Within LAK, ScAu₄ (I4/m) (DFT-r2SCAN optimised crystal structure) is found to have a mean Fermi velocity of 7.79 ×10⁵ m/s. Within HSE06, YZnAl (P63/mmc) (r2SCAN structure) is found to have a mean Fermi velocity of 6.32 ×10⁵ m/s. Within HSE06, Zr₅SiSb₃ (P6₃/mcm) (DFT-r2SCAN optimised crystal structure) is found to have a mean Fermi velocity of 4.54 ×10⁵ m/s. Within r2SCAN + SOC, Sc₃GaC (Pm3̄m) (DFT-r2SCAN optimised crystal structure) (remark: its Fermi surface is small, so slight doping could change this greatly) is found to have a mean Fermi velocity of 2.37 ×10⁵ m/s. Within PBEsol, Zr5Al4 (P63/mcm) (r2SCAN structure) is found to have a mean Fermi velocity of 2.87 ×10⁵ m/s. Within r2SCAN, Pd₇P₃ (R3̄) (DFT-r2SCAN optimised crystal structure) is found to have a mean Fermi velocity of 3.99 ×10⁵ m/s. EuGe2-type SrGe₂ (DFT-r2SCAN optimised crystal structure) was studied in r2SCAN + SOC, where its mean Fermi velocity equals 5.65 ×10⁵ m/s. PtIn2 (Fm-3m) (r2SCAN structure) was studied in r2SCAN + SOC, where its mean Fermi velocity equals 11.7 ×10⁵ m/s. Within r2SCAN, cubic Laves phase ZrW₂ (DFT-r2SCAN optimised crystal structure) is found to have a mean Fermi velocity of 6.74 ×10⁵ m/s. Within PBEsol, ThCr2Si2-type BaRu₂As₂ (DFT-r2SCAN optimised crystal structure) is found to have a mean Fermi velocity of 4.67 ×10⁵ m/s. Within PBEsol, Y2Pt (Pnma) (r2SCAN structure, axes b < a < c) is found to have a mean Fermi velocity of 2.57 ×10⁵ m/s. MoPt (Pmma) (at the r2SCAN equilibrium geometry, lattice constants ordered b < a < c) was studied in r2SCAN, where its mean Fermi velocity equals 5.50 ×10⁵ m/s. HfP₂ (Pnma) (at the r2SCAN equilibrium geometry, lattice constants ordered b < a < c) was studied in r2SCAN + SOC, where its mean Fermi velocity equals 5.23 ×10⁵ m/s. Within LAK, Ba₃Al₂Ge₂ (Immm) (relaxed using the r2SCAN functional, a the shortest axis and c the longest) is found to have a mean Fermi velocity of 3.89 ×10⁵ m/s. Nb₃Te₄ (P6₃/m) (DFT-r2SCAN optimised crystal structure) was studied in r2SCAN + SOC (remark: without dispersion, so weakly bound layers or chains may lie too far apart), where its mean Fermi velocity equals 2.55 ×10⁵ m/s. Lu₃Ir (Pnma) (r2SCAN-relaxed structure, c < a < b) was studied in LAK, where its mean Fermi velocity equals 3.06 ×10⁵ m/s. Within LAK, α-WSi₂ (DFT-r2SCAN optimised crystal structure) is found to have a mean Fermi velocity of 8.02 ×10⁵ m/s. LaPd (Cmcm) (geometry optimized at the r²SCAN level, axis convention a < c < b) was studied in PBEsol, where its mean Fermi velocity equals 5.58 ×10⁵ m/s. Zr2Ni3Si4 (Cmce) (r2SCAN structure, axes a < c < b) was studied in r2SCAN + SOC, where its mean Fermi velocity equals 3.99 ×10⁵ m/s. Within r2SCAN, LaSn (Cmcm) (r2SCAN-relaxed structure, c < a < b) is found to have a mean Fermi velocity of 3.98 ×10⁵ m/s. Within HSE06, TiPdGe (Pnma) (at the r2SCAN equilibrium geometry, lattice constants ordered b < a < c) (remark: its Fermi surface is small, so slight doping could change this greatly; this method found a gap on its coarse mesh, which may be false) is found to have a mean Fermi velocity of 2.85 ×10⁵ m/s. Ca₄Pd₄Si₃ (C2/c) (structure optimized with r2SCAN, axes chosen so that a > c > b) was studied in PBEsol, where its mean Fermi velocity equals 3.92 ×10⁵ m/s. Within HSE06, CaNiGeH (P4/nmm) (DFT-r2SCAN optimised crystal structure) is found to have a mean Fermi velocity of 7.52 ×10⁵ m/s. Within PBEsol, La₃Sn₄ (Cmcm) (relaxed using the r2SCAN functional, a the shortest axis and c the longest) is found to have a mean Fermi velocity of 3.84 ×10⁵ m/s. L10 PdZn (P4/mmm) (DFT-r2SCAN optimised crystal structure) was studied in PBEsol, where its mean Fermi velocity equals 11.7 ×10⁵ m/s. D019 ZrNi₃ (P6₃/mmc) (DFT-r2SCAN optimised crystal structure) was studied in r2SCAN, where its mean Fermi velocity equals 3.78 ×10⁵ m/s. Ru₃Sn₇ (Im3̄m) (DFT-r2SCAN optimised crystal structure) was studied in r2SCAN + SOC, where its mean Fermi velocity equals 3.88 ×10⁵ m/s. SrCu₂Si₂ (I4/mmm) (DFT-r2SCAN optimised crystal structure) was studied in HSE06, where its mean Fermi velocity equals 9.87 ×10⁵ m/s. Li₂RhGa (F4̄3m) (DFT-r2SCAN optimised crystal structure) was studied in r2SCAN, where its mean Fermi velocity equals 8.71 ×10⁵ m/s. Within r2SCAN, Hf₂Ni₃Si₄ (Cmce) (geometry optimized at the r²SCAN level, axis convention a < c < b) is found to have a mean Fermi velocity of 4.20 ×10⁵ m/s. Within PBEsol, half-Heusler MgCuBi (DFT-r2SCAN optimised crystal structure) is found to have a mean Fermi velocity of 8.21 ×10⁵ m/s. LiCu₂Si (Fm3̄m) (DFT-r2SCAN optimised crystal structure) was studied in HSE06, where its mean Fermi velocity equals 13.1 ×10⁵ m/s.